Computed values

gas-phase formation of SiI4 and HF from SiFI3 and HI by protonolysis; transition-state theory with Eckart tunneling on PBE0-D3(BJ)//ωB97X-D3(BJ) (remark: the same calculation in ωB97M-V missed its lab check on rates); log10 of the bimolecular rate constant in cm³/(molecule·s) at 100 °C (high-pressure limit) -37.2; log10 of the bimolecular rate constant in cm³/(molecule·s) at 200 °C (high-pressure limit) -32.2; log10 of the bimolecular rate constant in cm³/(molecule·s) at 300 °C (high-pressure limit) -28.9; log10 of the bimolecular rate constant in cm³/(molecule·s) at 400 °C (high-pressure limit) -26.5